Calculated properties

Crystal  Symmetry  Case  Method  Remark  Result
epsilon-FeSi-type nickel monosilicide  -  bismuth replacing silicon, substitution level 1/16  DFT (LDA)  doubtful: it includes the strain energy of another functional's geometry  substitution energy E_sub 3.39 eV
hexagonal InZnSc(11-20)  No. 186  6.7 Å slab  DFT-PBEsol  -  calculated energy gap 0.00 eV
AlTi2C MAX phase  -  magnesium replacing titanium, substitution level 1/16  r2SCAN+SOC  doubtful: it includes the strain energy of another functional's geometry  substitution energy E_sub 2.52 eV
pyrite-type SiN2  -  rhodium replacing silicon, substitution level 1/16  DFT-HSE06  -  a-axis lattice constant 4.446 Å; ⟨d⟩ from the doped site to its 6 NNs 1.982 Å; relative change in volume per atom 1.733 %
monoclinic AuIrTi  No. 12  -  DFT-PBEsol  -  θD from the mean sound velocity 281.1 K
trigonal Ag2SrS2(0001)  No. 164  13.8 Å slab  DFT-PBEsol  -  electron affinity χ 3.93 eV
triclinic TiZrSSe3  No. 1  -  HSE06+D3(BJ)  -  cell volume per atom 21.6 Å³ per atom
orthorhombic Ag2GeSTe2(010)  No. 36  3.6 Å slab  HSE12s  -  electron affinity χ 3.53 eV
rhombohedral TaCaAs2  No. 166  lanthanum replacing calcium, substitution level 1/7  DFT-PBEsol  -  substitution energy E_sub -0.43 eV
cubic ZnCoIrZr(110)  No. 216  4.3 Å slab  DFT-r2SCAN  -  DOS within ~0.2 eV of EF 0.761 states/eV per atom
hexagonal ZnAg4Sr  No. 187  copper replacing silver (8-fold site), substitution level 1/24  DFT-PBEsol  -  substitution energy E_sub 0.26 eV
Sc5CN4  I4/m  (001) surface, 6.7 Å film  PET-OMAD-S (machine-learned potential)  -  specific surface energy 1.38 J m-2